{"formula": "P63mc MgTe(11-20) on Imma MgB7(011)", "xc": "r²SCAN+rVV10", "work per unit area to separate the interface into two free surfaces [J/m2]": 1.24, "minimum distance across the interface d_min [Å]": 2.27, "potential step due to the interface dipole [eV]": -0.429}
{"formula": "1L arsenene/Co (10-10)", "xc": "r²SCAN+rVV10", "remark": "the sheet didn't stay whole", "unrelaxed work of separation W_sep [J/m2]": 1.92, "interfacial separation d_int [Å]": 1.94, "WF of the contact [eV]": 4.80, "vacuum level change (sheet-covered minus bare surface) [eV]": -0.399}
{"formula": "Al (111) covered by FeAl6 (001)", "xc": "r²SCAN+rVV10", "work per unit area to separate the interface into two free surfaces [J/m2]": 1.83, "minimum distance across the interface d_min [Å]": 2.57, "work function difference (FeAl6 minus Al) [eV]": 0.543}
{"formula": "AlGaAs2 (100) [zincblende (110)] covered by Bi (0001)", "xc": "r²SCAN+rVV10", "minimum distance across the interface d_min [Å]": 2.92, "potential step due to the interface dipole [eV]": -0.501}